DFT results

| Crystal | System | Theory | Remark | Result |
|---|---|---|---|---|
| OH-terminated monoclinic HfO2(-111) (2.3 terminal and 2.3 bridging OH nm⁻²) | HfCl4 adsorbed on a full inhibitor layer of aniline (bound by aniline + OH* → C6H6N* + H2O; 4.6 per nm²), less one molecule per cell,, 1.31 nm² supercell | HSE06-D3(BJ)//r²SCAN+rVV10 | not checked against measurements | molecular adsorption energy (negative if bound) -0.79 eV |
| pristine (100) surface of TiN | reaction [C6H6N]* + ZrCp(NMe2)3 → NMe2* + [C6H6N]Zr(C5H5)(NMe2)2 (ZrCp(NMe2)3 = (cyclopentadienyl)tris(dimethylamido)zirconium) at a full inhibitor layer of aniline (bound by aniline → C6H6N* + ½ H2; 4.5 per nm²), 1.78 nm² supercell | r²SCAN+rVV10 | not checked against measurements; from a constrained structure, not a true saddle; its electronic state is in doubt | activation barrier (from the adsorbed state) 5.42 eV |